| Compound | Space group | Case | Functional | Remark | Result |
|---|---|---|---|---|---|
| α-Al2O3 | R-3c | Mg on Al's site next to a vacancy of Al, charge -1, spin 1/2, about C1 symmetry, nucleus: Mg with 5 O at 1.90 to 2.07 Å, part of the defect, 3.74 Å from the atom with the most spin | HSE | the ground state is unsure; the isotropic part lacks core polarization | ²⁵Mg isotropic hyperfine coupling constant 0.07 MHz; ²⁵Mg axial hyperfine parameter b (A∥ = a + 2b) -0.08 MHz |
| fluorite-type cobalt disilicide | Fm-3m | B_Si defect | r²SCAN | not checked against measurements | relaxation volume -5.4 Å³; dE_f/dε for biaxial strain in the (001) plane, tension positive 53 meV/%; formation energy change per unit tensile strain under [100] uniaxial stress 17 meV/% |
| H2O adsorption on chlorinated rutile-phase TiO2(110) (2.6 Cl_t and 2.6 Cl_br per nm²) | - | coverage 0.87 per nm², intact | r2SCAN+rVV10 | not checked against measurements; depends on the slab's thickness | adsorption energy E_ads (negative = exothermic) -1.34 eV |
| pristine TiN(100) | - | reaction [C6H5S]* + Ru(tmm)(CO)3 → [C6H5S]Ru(tmm)(CO)2* + CO (Ru(tmm)(CO)3 = tricarbonyl(trimethylenemethane)ruthenium) at a full inhibitor layer of benzenethiol (bound by PhSH → C6H5S* + ½ H2; 2.8 per nm²), 1.78 nm² cell | r2SCAN+rVV10 | not checked against measurements; a higher saddle may lie on the way; a spectator ligand has slipped on or left its metal; an unconfirmed saddle; its electronic state is in doubt | Ea from the adsorbed state 1.51 eV |
| MgO:Be (rock salt, 8 Be_Mg in 16 f.u.) | - | one quasi-random cell, stress-free, space group P1, pseudocubic axes a ≤ b ≤ c | GGA-PBEsol | the same calculation in r2SCAN+rVV10 missed its lab check; the rock-salt cell is probably only metastable | soft-mode frequency along the a axis 91 cm-1; soft-mode wavenumber along b 91 cm-1; soft TO mode frequency for E ∥ c 107 cm-1; a-axis soft-mode contribution normalized to the a-axis ionic dielectric constant 0.09; soft-mode share of the b-axis lattice permittivity 0.42; soft-mode dielectric strength normalised to the sum over all polar phonons (E ∥ c) 0.15 |
| O-site N dopant in a-InGaZnO4 | - | at an O site originally bonded to In at 2.06 Å, Zn at 2.16 Å, In at 2.21 Å, In at 2.24 Å | DD-PBE0 | a learned potential made the glass; not checked against measurements, and a related check on crystals missed; one site in one model; includes a lasting rearrangement of the glass | energy of reaction of ½N2 with the oxygen vacancy of charge 0 to give a filled site of charge -1 (Fermi level at the bottom of the conduction band, negative if energetically favourable) 0.19 eV; energy of reaction of ½N2 with the oxygen vacancy of charge +2 to give a filled site of charge -1 (Fermi level at the bottom of the conduction band, negative if energetically favourable) -1.65 eV |
| CH3CCHC adsorbed on the Rh(111) surface | - | - | optB88-vdW//rev-vdW-DF2 | the same calculation in rev-vdW-DF2 missed its lab check | ΔE_form (ref. CH4(g) and H2(g)) 3.65 eV |
| elemental silicon-I | - | Hf_i defect, net spin 3 μB at charge +1 and 2 μB at charge 0 | HSE | the spin is unsure; from an extrapolated curve; such barriers missed their lab check, and real ones can be far lower | classical electron capture barrier at charge +1 from the configuration coordinate diagram 0.20 eV |
| R3m phase of InGaZnO4 with tin impurities occupying 6.25% of the indium lattice sites (7.7×10²⁰ per cm³) | - | crystal with Ga and Zn in separate layers, periodic array of neutral dopants, at the undoped r2SCAN lattice, no spin-orbit coupling | LAK on r2SCAN geometries | not checked against measurements | electron–dopant scattering potential (rms matrix element × cell volume) for states 0.60 Å⁻¹ apart and 1.09 eV from the band edge 45 eV Å³ |
| β-gallium sesquioxide | - | In_Ga defect, octahedral Ga site, neutral | PBEsol (partly with r2SCAN force constants) + T-matrix | not checked against measurements | ν_res for phonon scattering 2.9 THz |
| RhSi (rhodium monosilicide) | Pnma | N trapped at a vacancy of Si, N next to 2 Si and 3 Rh, including the vacancy's formation, N taken from N2 gas, removed Si referred to the pure element | PBEsol on rescaled r2SCAN geometries | not checked against measurements | energy of solution ΔE_sol (ZPE not included) 4.16 eV; solution energy including r2SCAN zero-point energy 4.15 eV |
| amorphous multicomponent oxide with In, Ga and Zn cations in a mole ratio of 4:2:3 | - | O atom (bonded to 1 In, 1 Ga and 1 Zn; 2.73 Å from the defect) at an O vacancy holding two H (charge +2; as one H on metal and a hydroxyl; the missing O was bonded to 2 In and 2 Ga; nearest metals Ga at 1.8 Å, Ga at 2.2 Å, In at 2.4 Å, In at 2.5 Å and Zn at 3.5 Å) | HSE06 on r2SCAN geometries | such values missed their lab check; a learned potential made the glass | nuclear quadrupole coupling constant C_Q of ¹⁷O 5.47 MHz |
| (100) surface of Si0.5Ge0.5 in the 2×1 reconstruction with one H at each end of every dimer | - | etch step (*Si)GeH3 → *SiH + GeH2(g) (GeH2 leaving; once the site has reacted with 2 H2), at the Ge that starts bonded to H at 1.53, H at 1.53, H at 1.54 and Si at 2.39 Å, whose 1.53 Å bond breaks, whose 2.39 Å bond breaks, 1.22 nm² cell | HSE06-D3(BJ)//r2SCAN+rVV10 | its k-points omit Γ, so the gap may be too wide; one random arrangement of the alloy | calculated thin-slab bandgap (before the etch step, surface states included) 2.19 eV; pre-reaction highest occupied energy level of the slab with respect to vacuum -5.31 eV; position of the slab's lowest empty level prior to reaction, with the vacuum level set to zero -3.12 eV |
| CH3CCH2* on TiSi2(131) (C54 phase, Si/Ti termination, cell with a < b < c) | - | - | rev-vdW-DF2 | this method missed its lab check | ΔE_form (ref. CH4(g) and H2(g)) 1.88 eV |
| Sb-substituted SiGe (F-43m, 3.12% Sb occupancy on the Ge site, 7.3×10²⁰ cm⁻³) | - | ordered alloy, periodic array of neutral dopants, at the undoped r2SCAN lattice, no spin-orbit coupling | r²SCAN | not checked against measurements | calculated band gap Eg of the undoped host 0.774 eV |
| α-quartz silicon(IV) oxide | - | Re_Si defect, charge -1, spin 2, about C2 symmetry, nucleus: O with 1 Si at 1.58 Å and 1 Re at 1.97 Å, 1.97 Å from the atom with the most spin, mean of 2 alike | r2SCAN on HSE06 geometries | the ground state is unsure | ¹⁷O CQ -3.62 MHz; site spin magnetisation (Voronoi-cell integration) 0.187 electrons |